First-principles data

Formula, Symmetry, Case, Theory, EA [eV], expt.
rutile SnO2, P42/mnm, "(100) surface, 7.2 Å film", DFT-PBEsol, 6.32, SnO2 (P42/mnm): electron affinity = 4.8 eV